Formula	Symmetry	System	Theory	Calculated E_g [eV]	observed
trigonal SrMg2P2	P-3m1, No. 164	(11-20) slab, slab thickness = 8.6 Å	mBEEF	2.15	-
monoclinic ZrSnS4	P21, No. 4	-	mBEEF	1.16	-
hexagonal Lu3NiGa2Ge3	P-62m, No. 189	-	HSE06 hybrid DFT	0.00	-
SrAu5Ga	I-4m2	-	TASK	0.00	-
rhombohedral Sc2ZrN2	R-3m, No. 166	(11-20) slab, slab thickness = 6.4 Å	HSEsol	0.00	-
monoclinic CdHg2S3	Cc, No. 9	-	B1WC	0.89	-
Mg4NiAu2	R-3m	(10-10) surface, 5.2 Å film	r2SCAN meta-GGA	0.00	-
tetragonal La2Ni2Ga	P4/mbm, No. 127	-	PBEsol+DMFT	0.00	-
BaN3Br	P21/m	-	PBEsol+D3	4.03	-
YLuGe2O7	C2	-	DD-RSH-CAM	7.54	-
rhombohedral ordered In0.5Ga0.5As	R-3m, No. 166	-	HSE06 hybrid DFT	0.00	In0.5Ga0.5As (alloy, F-43m): band gap 0.72 eV (polycrystal, 300 K, direct, n = 5e16 to 2.5e18 cm-3, photoconductivity)
tetragonal MnAgZn	P4/nmm, No. 129	(110) slab, slab thickness = 3.9 Å	HSE06 hybrid DFT	0.00	-